| compound | symmetry | functional | result |
|---|---|---|---|
| Na2ThIn2Pb3 | Imm2 | r2SCAN+rVV10 | volume 27 Å^3/atom |
| Zn6Hf7N14 | P3 | r2SCAN | volume 12 Å^3/atom |
| (302)-oriented ZnHfTiO5 surface | #51 | r2SCAN | specific surface energy 0.9 J m-2 |
| MnFe3Co4 | #166 | r2SCAN | elastic shear modulus 125 GPa; tensile modulus 312 GPa |